DFT results

Task: estimate the rev-vdW-DF2 result for γ′-GaSe (external pressure of 2 GPa).
Answer: calculated minimum vertical band gap 0.565 eV
When GaSe (phase not stated) at ambient pressure is measured, the smallest direct gap is 2.13 eV (single crystal, 10 K, direct, at zone centre, n=1 exciton energy plus binding energy, excitonic reflection spectrum).

Q: What does HISS give for ordered Hf0.6Zr0.4S1.2Se0.8 (P3m1, trigonal) (external pressure of 2 GPa)?
A: The calculated minimum vertical band gap is 1.797 eV.

Task: estimate the PBEsol result for ScAl2N3 (Imm2).
Answer: calculated minimum vertical band gap 2.496 eV

Q: What does DSH give for Ca2GeSe4 (Ama2) (on the lattice of Sr2GeSe4)?
A: The calculated minimum vertical band gap is 3.249 eV.